{"formula": "single Pt-for-Zr substitution 4.3 Å under the terminating Si plane of ZrSi2(021)", "case": "axes c < a < b", "xc": "RPBE on rescaled rev-vdW-DF2 geometries", "remark": "the same calculation in rev-vdW-DF2 missed its lab check on pure metals", "substitution energy E_sub (Pt on the Zr site, elemental solid reference states) [eV]": 2.77, "segregation energy ΔE_seg referenced to a like site 4.6 Å beneath the surface (negative values favour this site) [eV]": 0.21}
{"formula": "a-InGaZnO4 (cooling rate 270 K/ps)", "case": "Ga atom (bonded to 4 O; 2.90 Å from the defect) at an O vacancy with one H 2.7 Å away (charge -1; as H on metal; the missing O was bonded to 1 In, 1 Ga and 1 Zn; the metals nearest to the vacant site are In at 1.3 Å, Ga at 1.6 Å, Zn at 2.7 Å, In at 3.1 Å and Ga at 3.4 Å)", "xc": "r2SCAN meta-GGA", "remark": "not checked against measurements; a learned potential made the glass; metals trap two of the electrons, and in HSE06 such forms are almost never as stable as charge +1; without the cell's charged background, about 0.2 eV higher per unit of positive charge; with the core hole its sign may differ", "Ga 1s BE shift (initial state only) vs. mean Ga BE of the defect-free film [eV]": 0.07, "ΔEB(Ga 1s, initial state) with respect to the same site in the defect-free cell [eV]": 0.06}
{"formula": "diamond (Fd-3m) with Sn on 3.12% of the C sites (5.5×10²¹ cm⁻³)", "case": "periodic array of neutral dopants, at the undoped r2SCAN lattice, no spin-orbit coupling", "xc": "TASK on r2SCAN geometries", "remark": "not checked against measurements", "v_doped/v_undoped (conduction band velocity, supercell folding corrected, at the filling level for one electron per dopant)": 0.93, "unfolded CB spectral weight at EF assuming 1 e⁻ per dopant [%]": 78, "Sn character of the conduction band at the Fermi level corresponding to one electron per dopant [%]": 7.2, "CB weight on replaced host atom (undoped, at EF for n = N_dopant) [%]": 3.1}
{"formula": "copper (Cu)", "sg": "Fm-3m", "case": "ordered substitutional alloy with Au occupying 1/16 of the Cu sites, neutral Cu15Au cell of symmetry Im-3m, in tension along [110], other stresses relaxed", "xc": "DFT (PBEsol)", "true tensile stress at 10% strain [GPa]": 4.41}
{"formula": "antipolar orthorhombic (Pbca) Hf0.5Zr0.5O2 with Ga on 12.5% of the cation sites and compensating vacancies on 3.12% of the O sites", "case": "clamped to the polar phase's (111) plane at -2% biaxial strain, in its own lowest orientation, one quasi-random Hf14Zr14Ga4O62 cell", "xc": "DFT (PBEsol)", "remark": "not checked against measurements", "short lattice constant of the pseudocubic cell [Å]": 4.970, "pseudocubic lattice parameter bpc, with apc ≤ bpc ≤ cpc [Å]": 5.015, "length of the longest pseudocubic cell edge [Å]": 5.183}
{"formula": "free-standing defect-free h-BN monolayer with one Ti adatom, at 6% biaxial tensile strain", "case": "where it lands, in a periodic sheet of 72 atoms", "xc": "HSE06+rVV10 on r2SCAN+rVV10 geometries", "highest occupied level relative to vacuum on the atom side [eV]": -3.56, "E_LUMO − E_vac (atom side) [eV]": -1.89}
{"formula": "shorted capacitor of tetragonal (P42/nmc) ZrO2 (100) between O-ended IrO2(100) electrodes", "case": "8 cation planes thick, clamped to the polar phase's lattice, pseudocubic indices, fourfold axis in the plane along the polar phase's long axis, rutile IrO2 strained to fit the film, single domain, planes counted from an interface, mean of both sides", "xc": "r2SCAN+rVV10", "remark": "not checked against measurements", "mean Bader charge per cation in cation plane 1 [e]": 2.65, "mean Bader charge per cation in cation plane 2 [e]": 2.68, "mean Bader charge per cation in cation plane 3 [e]": 2.68, "mean Bader charge per cation in cation plane 4 [e]": 2.68}
{"formula": "Ga_Si near the interface of the Si3N4-capped polar faces of Al0.25Ga0.75N", "case": "4.0 Å into the amorphous Si3N4 from interface 1, the metal face, (0001), of Al0.25Ga0.75N against Si3N4, at a site bonded to 4 N", "xc": "HISS", "remark": "one site in one model; a metastable level in HSE06; the same calculation in HSE06 missed its lab check", "thermodynamic charge transition level ε(0/-1) referenced to the Al0.25Ga0.75N valence band maximum [eV]": 1.24}
{"formula": "4H-carborundum", "sg": "P6_3mc", "case": "Al atom occupying a Si lattice site neighboring an O atom occupying a C lattice site, in its lowest form at each charge", "xc": "r2SCAN meta-GGA", "remark": "not checked against measurements", "lowest of the three principal elastic dipole components, charge -1, Fermi level pinned to the VBM (positive = lattice dilation) [eV]": -0.4, "median eigenvalue of Pij for q = -1 and EF = Ev (positive = lattice expansion) [eV]": 5.1, "largest eigenvalue of the defect force-dipole tensor at charge -1, with the Fermi level at the valence band edge (positive when the defect expands the lattice) [eV]": 19.5}
{"formula": "amorphous oxide with a metal composition of In:Ga:Zn = 10:1:1", "case": "Ga atom (neighbours O at 1.83, 1.84 and 1.85 Å; H at 1.68 Å; nearest metal In at 2.89 Å; 1.68 Å from the defect) at an O vacancy holding two H (charge +2; as one H on metal and a hydroxyl; the missing O was bonded to 2 In and 1 Ga; nearest metals Ga at 1.8 Å, In at 2.0 Å, In at 2.3 Å, In at 3.2 Å and In at 3.5 Å)", "xc": "LAK on r2SCAN geometries", "remark": "such values missed their lab check; a learned potential made the glass", "⁷¹Ga NMR quadrupolar coupling parameter C_Q [MHz]": 19.6, "asymmetry parameter η of the electric field gradient tensor": 0.85}
{"formula": "cubic titanium(III) nitride (TiN)", "sg": "Fm-3m", "case": "freestanding 1.06-nm-thick (100)-oriented thin film, 5 atomic layers, with 5.6 Cl atoms/nm² adsorbed in an ordered layer on the top face", "xc": "r2SCAN meta-GGA", "density of states at the Fermi energy per conductor atom [states/(eV atom)]": 0.444}
{"formula": "(111)-oriented SrZrO3/BaZrO3 perovskite superlattice", "case": "1 and 1 cation planes in turn, stress-free, space group Pmn21, pseudocubic axes a ≤ b ≤ c", "xc": "DFT (PBEsol)", "remark": "not checked against measurements", "lattice constant a [Å]": 4.123, "lattice parameter b [Å]": 4.142, "cell length c [Å]": 4.142, "cell volume per formula unit [Å3]": 70.75, "mean octahedron–anion–octahedron bond angle [°]": 161.7, "largest departure of a unit-cell angle from 90° [°]": 0.1}
{"formula": "B1 magnesium monoxide", "case": "B atom occupying a Mg lattice site neighboring a F atom occupying an O lattice site, charge -1, C1 but nearly Cs symmetry", "xc": "RPBE at r2SCAN's lattice", "d(B–O) at the defect [Å]": 1.439, "interatomic distance d_F–Mg from the defect F, averaged over 2 adjacent Mg atoms [Å]": 1.913}
{"formula": "amorphous SiO2 with 4.1 OH per nm²", "case": "C atom (in a molecule with no bond to the surface; bonded to 3 H and C; one of 6 alike) of intact adsorbed SiH2(NHtBu)2, coverage 0.69 per nm²", "xc": "r2SCAN ΔSCF on r2SCAN+rVV10 geometries", "remark": "not checked against measurements; one small patch, and a learned potential made the glass; the surface is metastable, as it has a lower form", "core-level C 1s binding-energy shift (relative to C bonded to 3 H and C in gaseous SiH2(NHtBu)2) [eV]": -0.28, "initial-state part of the C 1s shift (relative to C bonded to 3 H and C in gaseous SiH2(NHtBu)2) [eV]": 0.29}
{"formula": "gas-phase protolysis MoHCp2(OH) + H2O → MoCp2(OH)2 + H2", "xc": "transition-state theory with Eckart tunneling on ωB97M-V//ωB97X-D3(BJ)", "remark": "this method missed its lab check on rates", "log₁₀ reaction probability per collision (100 °C, high-pressure limit)": -30.6, "log₁₀ reaction probability per collision (200 °C, high-pressure limit)": -25.1, "log₁₀ reaction probability per collision (300 °C, high-pressure limit)": -21.4, "log₁₀ reaction probability per collision (400 °C, high-pressure limit)": -18.8}
{"formula": "amorphous GeSe2", "case": "reaction Se-Se + HBr → Se-Br + H-Se of one molecule with one Se-Se bond, at one 2.41 Å bond picked for a low transition state, with the attacked Se bonded to 1 Ge and 1 Se, and the leaving Se to 1 Ge and 1 Se at an angle of 86° to the bond", "xc": "r2SCAN+rVV10", "remark": "barely checked against measurements; a learned potential made the glass; probably about 0.2 eV too low, to judge by coupled cluster on molecules", "ΔE‡ (relative to the separated gas molecule and glass) [eV]": 0.75, "activation energy relative to the molecule's lowest-energy state next to the bond [eV]": 1.06}